Calculated properties

Br1 Te1 Y1 (Pmmn) by r²SCAN+D4 → average volume per atom 35.2 Å³/atom